Crystal  Space group  System  Method  Remark  Result
the reaction AlH2(acac)* → AlH(acac)* + H* on Al-terminated θ-CuAl2(001)  -  acac: acetylacetonate  optB88-vdW//rev-vdW-DF2  the same calculation in rev-vdW-DF2 missed its lab check; the surface itself rearranges  activation barrier from the adsorbed reactant 0.85 eV
a-In–Ga–Zn–O with cation ratio In:Ga:Zn = 1:3:6  -  Zn atom (neighbours O at 1.92, 1.97 and 1.99 Å; H at 1.79 Å; nearest metal Zn at 2.88 Å; 1.79 Å from the defect) at an O vacancy holding one H (charge +1; as H on metal; the missing O was bonded to 1 In and 2 Zn; nearest metals Zn at 1.9 Å, In at 2.1 Å, Zn at 2.4 Å, Zn at 3.0 Å and Zn at 3.0 Å)  LAK ΔSCF on r2SCAN geometries  not checked against measurements; a learned potential made the glass; without the cell's charged background, about 0.2 eV higher per unit of positive charge  core-level Zn 2p binding-energy shift (relative to its element's mean in the defect-free film) 0.50 eV
Ir(111) slab with a single Ge-for-Ir substitution at 4.4 Å depth  -  -  RPBE on rescaled rev-vdW-DF2 geometries  the same calculation in rev-vdW-DF2 missed its lab check on pure metals  substitution energy (Ge taken from solid Ge, Ir returned to solid Ir) 0.59 eV
reaction Si(SiH3)2(OH)-SiH3 + HF (Si-Si cleavage, aqueous, Si cluster model)  -  1 further explicit water, etchant at 1 mol/L, associative path  ωB97M-V/C-PCM//B3LYP-D4  this method missed its lab check; the change with temperature is unreliable; a lower path may exist  log10 of the Eyring rate per bond in s⁻¹ (80 °C, 1 mol/L of etchant) -12.4
gaseous ScH  -  name: scandium monohydride  binary-encounter-Bethe (BEB) theory on Hartree-Fock orbitals with an ωB97M-V threshold  not checked against measurements; its ionization threshold is unsure; Hartree-Fock's electronic state may differ from DFT's; a ground state's spin is unsure; spin-contaminated  peak total electron-impact ionization cross section 5.81 Å²; electron energy at the peak of the ionization cross section 39 eV
amorphous SiO2 surface bearing 4.1 OH per square nanometre  -  etch step (*O)2SiF2 + H2O(g) → (*O)SiF2(OH) + *OH (H2O breaking the Si-O back bond), at a site where one Si atom starts bonded to F at 1.58, F at 1.58, O at 1.59, O at 1.61 Å, 1.45 nm² cell  transition-state theory on ωB97M-V//r2SCAN+rVV10  r2SCAN+rVV10 missed its lab check on barriers; one patch of a glass that a learned potential made; one site of one small amorphous model; the reference surface relaxed to a lower form; the surface is metastable, as it has a lower form  log10 of the rate of crossing the barrier in s⁻¹ (from the gas at 1 Torr, per free site, 25 °C) -10.2; log10 of the rate of crossing the barrier in s⁻¹ (from the gas at 1 Torr, per free site, 250 °C) -5.0; log10 of the rate of crossing the barrier in s⁻¹ (from the gas at 1 Torr, per free site, 600 °C) -2.2; log10 of the rate constant of crossing the barrier in s⁻¹ (from the adsorbed state, 25 °C) -4.7; log10 of the rate constant of crossing the barrier in s⁻¹ (from the adsorbed state, 250 °C) 2.8; log10 of the rate constant of crossing the barrier in s⁻¹ (from the adsorbed state, 600 °C) 6.7
low-density amorphous structure of InGaZnO4 at 5.24 grams per cubic centimetre  -  O atom (bonded to 2 Ga and 1 Zn at 1.83 to 1.93 Å), defect-free, quenched sample 8  LAK on r2SCAN geometries  such values missed their lab check; a learned potential made the glass  quadrupole coupling C_Q of ¹⁷O 4.09 MHz
free pair of neutral cesium and platinum atoms  -  lowest electronic state found, head-on collision, by centre-of-mass energy  scalar-relativistic MP2  not checked against measurements; lacks spin-orbit coupling, which matters here  distance of closest approach (at 1 eV) 1.937 Å; distance of closest approach (at 3 eV) 1.867 Å; distance of closest approach (at 10 eV) 1.719 Å; distance of closest approach (at 30 eV) 1.524 Å; distance of closest approach (at 100 eV) 1.270 Å
amorphous In-Ga-Zn oxide (In:Ga:Zn = 2:1:1)  -  In atom (with a share of the trapped electrons; neighbours O at 2.07, 2.10 and 2.11 Å; nearest metal In at 2.86 Å; 4.0 Å from the defect) at an O vacancy holding one H (charge -1; as H on metal; the missing O was bonded to 1 In and 2 Ga; nearest metals Ga at 1.9 Å, In at 2.0 Å, Ga at 2.7 Å, Zn at 3.1 Å and Zn at 3.3 Å)  r2SCAN ΔSCF  not checked against measurements; a learned potential made the glass; it may ionize in a larger cell; metals trap two of the electrons, and in HSE06 such forms are almost never as stable as charge +1; without the cell's charged background, about 0.2 eV higher per unit of positive charge  core-level In 3d binding-energy shift (relative to its element's mean in the defect-free film) -0.53 eV
NH4⁺-assisted Ti–O cleavage by aqueous HF2⁻ in the Ti(OH)3-OTi(OH)3 model of TiO2  -  3 further explicit waters, etchant at 1 mol/L, its parts already together, a path on which the metal first binds the new group  LC-ωPBE-D3(BJ)/SMD//B3LYP-D4  this method missed its lab check; the metal has fewer neighbors than in many solids, so may react far more easily than its film; the metal may hold too few waters; ωB97M-V's barriers on metals are below measured ones; forms with a further bridge, which can be much lower, were left out  Gibbs energy barrier at 25 °C (largest rise from the reactants or any minimum reached first) 54.4 kJ/mol; log10 of the Eyring rate per bond in s⁻¹ (25 °C, 1 mol/L of preassociated etchant) 3.3
gas-phase dissociation [Al(NMe2)3]2 → Al(NMe2)3 + Al(NMe2)3  -  -  PBE0-D3(BJ)//ωB97X-D3(BJ)  not checked against measurements  bond dissociation energy at 0 K 2.05 eV
F2 on clean NiAl(110)  -  coverage 1.08 per nm², reacted: split into 2 × F (on Al), 1 F-F bond opened  vdW-DF2  -  shortest bond from adsorbate F to surface Al 1.89 Å
Si-doped tetragonal HfO2 (P42/nmc) with 6.25% of the cation sites substituted  -  clamped to the polar phase's (111) plane at +1% biaxial strain, in its own lowest orientation, one quasi-random Hf30Si2O64 cell  r2SCAN+rVV10  the tetragonal cell is distorted, and is tetragonal only on average  effective coordination number of Si 4.0; mean bond length of Si 1.668 Å; effective coordination number of Hf 6.4; mean bond length of Hf 2.118 Å; effective coordination number of O 3.0; mean bond length of O 2.059 Å
CCHCHC(O)CHC_ads on molybdenum (110)  -  -  rev-vdW-DF2  this method missed its lab check  formation energy (against CH4(g), H2O(g) and H2(g)) 4.23 eV
clean Co(0001) surface  -  reaction Hf(NO3)4 → HfN4O12* (with its ring open), 0.84 nm² cell, gas at 10 Pa  transition-state theory on r2SCAN+rVV10  this method missed its lab check on sticking probabilities; a lower path may exist; a lower, reacted state exists  Arrhenius activation energy of the reaction from the adsorbed state (250 °C) 0.02 eV; log10 of the prefactor of the reaction from the adsorbed state in s⁻¹ (250 °C) 13.1; log10 of the rate constant of the reaction from the adsorbed state in s⁻¹ (250 °C) 12.9; log10 of the reverse rate constant in s⁻¹ (250 °C) -7.9; log10 of the reaction probability per collision (250 °C) 0.0
the reaction CCHCCHC* → CHCCHC* + C* on Ru(10-11)  -  -  harmonic transition-state theory on r2SCAN+rVV10//rev-vdW-DF2  the same calculation in rev-vdW-DF2 missed its lab check on barriers  log10 of the forward rate constant in s⁻¹ (200 °C) 8.9; log10 of the forward rate constant in s⁻¹ (300 °C) 9.6; log10 of the forward rate constant in s⁻¹ (400 °C) 10.1; log10 of the backward rate constant in s⁻¹ (300 °C, per site at unit coverages) 1.2
amorphous HfO2 with 6.7 OH per nm²  -  reaction [C2H5O]* + MoCl5 → Cl* + [C2H5O]MoCl4 at a full inhibitor layer of ethanol (bound by EtOH + OH* → C2H5O* + H2O; 5.9 per nm²), less one molecule per cell,, 1.19 nm² cell  HSE06-D3(BJ)//r2SCAN+rVV10  not checked against measurements; one patch of a glass that a learned potential made; the separated products may be too high  reaction energy (from the separated reactants to the separated products) -0.97 eV
benzene adsorbed on Si0.5Ge0.5(100)-(2×1), with one H on each dimer atom  -  coverage 0.82 per nm², intact  r2SCAN+rVV10  one random arrangement of the alloy  net Bader charge on the adsorbate 0.01 e; vacuum level shift on adsorption -0.07 eV
Ti8C5  R-3m  r2SCAN structure  GGA-PBEsol  -  ballistic conductance per area (across the (0001) plane) 0.199 ×10¹⁵ S/m²; ballistic conductance per area (across the (10-10) plane) 0.213 ×10¹⁵ S/m²; ballistic conductance per area (across the (11-20) plane) 0.208 ×10¹⁵ S/m²; ballistic conductance per area (across the (10-11) plane) 0.214 ×10¹⁵ S/m²
an adatom of Bi on free-standing monolayer 2H-MoTe2  -  -  r2SCAN+rVV10  not checked against measurements  binding energy of the free neutral atom to the sheet (positive if bound) 0.37 eV
Al  Fm-3m  step along [010] on the (100) surface, unreconstructed, one layer high  r2SCAN+rVV10 on rescaled PBEsol geometries  not checked against measurements; not converged with the slab's thickness or the k-mesh; not resolved from the numerical error  step-step repulsion coefficient A (in an energy per length of A/w² for terraces of width w) -289 meV Å
Al2O3(0001) (α phase, clean surface)  -  O atom (bonded to C and Al, and to Al of the surface) of intact adsorbed AlMe2(OiPr), coverage 0.73 per nm²  PBEsol ΔSCF on r2SCAN+rVV10 geometries  its lab check passed, but had no case like this; at best metastable, as a reacted form is lower  core-level O 1s binding energy (from the vacuum level of the adsorbate-free surface, calibrated to one measured line) 537.52 eV; core-level O 1s binding-energy shift (relative to the substrate's own line) 2.05 eV
zinc-blende GaAs  F-43m  Zr on Ga's site, charge +1, no free-carrier scattering, 1e20 defects/cm³  PBEsol (partly with r2SCAN force constants) + T-matrix and Boltzmann transport  the same calculation in r2SCAN missed its lab check on dopants that give free carriers; from a small supercell, whose images affect the defect strongly  mean phonon-defect scattering rate from the mass change alone (0.5 THz) 0.0013 ns⁻¹; mean phonon-defect scattering rate from the mass change alone (1 THz) 0.030 ns⁻¹; mean phonon-defect scattering rate from the mass change alone (1.5 THz) 0.36 ns⁻¹; mean phonon-defect scattering rate from the mass change alone (2 THz) 3.1 ns⁻¹; mean phonon-defect scattering rate from the mass change alone (3 THz) 3.0 ns⁻¹; mean phonon-defect scattering rate from the mass change alone (4 THz) 0.69 ns⁻¹
gaseous WClBr  -  name: bromochlorotungsten  ωB97X-D3(BJ)  a ground state's spin is unsure  Hirshfeld charge on the W atom 0.35 e; Hirshfeld charge on the Cl atom -0.18 e; Hirshfeld charge on the Br atom -0.17 e; Hirshfeld spin population on the W atom 3.74; Hirshfeld spin population on the Cl atom 0.13; Hirshfeld spin population on the Br atom 0.13
gas-phase dissociative electron attachment e⁻ + Zn(dmae) → Zn + dmae⁻  -  dmae: 2-dimethylaminoethoxo  r2SCAN-D4//ωB97X-D3(BJ)  not checked against measurements  thermochemical threshold energy at 0 K 0.08 eV
gas-phase dissociation MeCpH⁺ → C5H5 (SMILES [C]1=CC=CC1) + CH3⁺  -  parent molecule: 1-methylcyclopentadiene  ωB97M-V//ωB97X-D3(BJ)  not checked against measurements  dissociation energy at 0 K 6.52 eV
bare TiN (100) substrate  -  C atom (bonded to 3 H and O) of intact adsorbed MeOH, coverage 0.86 per nm²  PBEsol ΔSCF on r2SCAN+rVV10 geometries  its lab check passed, but had no case like this  core-level C 1s binding energy (from the Fermi level, calibrated to one measured line) 287.63 eV
Si dangling bond back-bonded to three O atoms near the interface of SiO2 on Si0.75Ge0.25(001) strained to Si  -  3.6 Å into the amorphous SiO2 from interface 2, total charge 0, reaction: Si-H + H2O → Si-OH + H2  r2SCAN+rVV10  one path at one site in one model; the products have a lower arrangement; not checked against measurements  reverse barrier 2.00 eV; reaction energy (final less initial state) -0.50 eV
gas-phase bond fission of SbF2Cl yielding SbF2 + Cl  -  -  B2GP-PLYP-D3(BJ)//ωB97X-D3(BJ)  not checked against measurements  bond dissociation energy at 0 K 3.57 eV
smooth, clean C40-VSi2(10-11) surface, Si-terminated  -  cut with its top layer 0.60 Å above the next (Si) layer, primitive surface cell  r2SCAN + Boltzmann transport  this method missed its lab check on pure metals  diffuseness 1 - p of electron scattering (share of drift momentum lost, 0 if specular) 0.513; added resistivity times thickness per surface of a thick film (averaged over current directions) 18.23 μΩ cm nm; added resistivity times thickness per surface of a thick film (current along [1-210]) 14.91 μΩ cm nm; added resistivity times thickness per surface of a thick film (current along [10-1-2]) 21.59 μΩ cm nm; diffuseness 1 - p of electron scattering (share of drift momentum lost, 0 if specular) (before relaxation) 0.543; added resistivity times thickness per surface of a thick film (if it were fully diffuse) 35.54 μΩ cm nm
MeCp-covered Pt(111)  -  1.29 nm² cell  RPBE//rev-vdW-DF2  not checked against measurements; a forced packing, past saturation  mean formation energy per adsorbate (3.9 per nm², against CH4(g) and H2(g)) 8.09 eV
InAl7N8  Cm  Co_i defect, an ordered alloy  r²SCAN  -  Bader charge of the Co atom (defect charge +3) 0.89 e; Bader charge of the Co atom (defect charge +2) 0.69 e; Bader charge of the Co atom (defect charge +1) 0.35 e; Bader charge of the Co atom (defect charge 0) -0.37 e; Bader charge of the Co atom (defect charge -1) -0.87 e